First-principles data

GeAsSe (Pnna), +2.25% biaxial strain in the (001) plane, other dimensions held
functional: CAM-B3LYP
theoretical band gap Eg: 4.79 eV